{"formula": "CNbV", "sg": "P3m1, no. 156", "case": "neutral missing Nb atom (Va_Nb) (site 1 of 3), 36-site supercell, all Δμ = 0 relative to the elemental phases", "xc": "optB88-vdW", "remark": "doubtful: it includes the strain energy of another functional's geometry", "energy of formation [eV]": 3.97}
{"formula": "Cs2PdS2 (010)", "sg": "Immm, no. 71", "case": "thickness t = 11.0 Å", "xc": "mTASK", "electron affinity [eV]": 2.14}
{"formula": "Rb2AgRhCl6", "sg": "Fm-3m", "xc": "PBEsol", "enthalpy of formation [eV atom⁻¹]": -1.20}
{"formula": "GaPd2Sc2 (100)", "sg": "Immm, no. 71", "case": "thickness t = 8.5 Å", "xc": "HISS", "remark": "doubtful: it includes the strain energy of another functional's geometry", "surface energy per unit area [J m-2]": 1.62}
{"formula": "NaBa2O6I", "sg": "Fm-3m", "case": "(110) surface, 11.7 Å film", "xc": "r2SCAN", "E_vac − E_VBM [eV]": 5.89}
{"formula": "Hf3PtSe8", "sg": "C2/m", "case": "neutral Hf vacancy (site 1 of 2), 36-atom cell, from the pure elements", "xc": "r2SCAN+D3(BJ)", "energy of formation [eV]": 7.04}
{"formula": "La5SiTe4", "sg": "I4/m, no. 87", "xc": "PBEsol", "volume [Å3/atom]": 32.0}
{"formula": "Y3PBi2", "sg": "P-3m1", "case": "(10-10) surface, 10.9 Å film", "xc": "r2SCAN", "WF [eV]": 3.35}